Simulation summary

| Formula | Case | Theory | Remark | Most stable defect charge state with the Fermi energy at the amorphous Al₂O₃ valence-band edge [e] | Stable charge state at the CBM of amorphous Al₂O₃ [e] |
|---|---|---|---|---|---|
| an O vacancy near the interface of amorphous Al2O3 on amorphous SiO2 | 1.2 Å into the amorphous Al2O3 from interface 1, at a site bonded to 3 Al | HSE06 | one site in one model; shallow levels aren't counted; a nearby site is lower; a lower state of another sort isn't counted; includes a wider rearrangement of the stack; a lower structure may be missing | 2 | 0.00 |